First-principles data

Task: estimate the HSE06 result for Ba₃In₂P₄ in C2/c, no. 15.
Answer: net moment 0.0 μB per atom

Task: estimate the r2SCAN result for BaIn2Bi2 in P63/mmc.
Answer: net moment 0.0 μB per atom

Task: estimate the r2SCAN+U+rVV10 result for Sr7Cr2H2O9 in Immm.
Answer: net moment 0.0 μB per atom

Task: estimate the r2SCAN result for EuHgSn in P6₃mc, no. 186.
Answer: net moment 2.3 μB per atom

Q: What does HSE06 give for chalcopyrite LiInS₂?
A: The net moment is 0.0 μB per atom.

Q: What does PBE give for La₂SnO₂S₃ in C2/m, no. 12?
A: The net moment is 0.0 μB per atom.

Q: What does r2SCAN give for Na7NbSiS8 in P-4?
A: The net moment is 0.0 μB per atom.

Q: What does r2SCAN give for Lu₄Pt₇Ga₆ in Im3̄m, no. 229?
A: The net moment is 0.0 μB per atom.

Q: What does r2SCAN+rVV10 give for Cu₂SnS₃ in C2, no. 5?
A: The net moment is 0.0 μB per atom.

Task: estimate the r2SCAN+rVV10 result for KLaSe₂ in R3̄m, no. 166.
Answer: net moment 0.0 μB per atom

Task: estimate the PBE result for ScBr₃ in R3̄, no. 148.
Answer: net moment 0.0 μB per atom

Task: estimate the r2SCAN result for LiRhIrAs in P4/nmm, no. 129.
Answer: net moment 0.0 μB per atom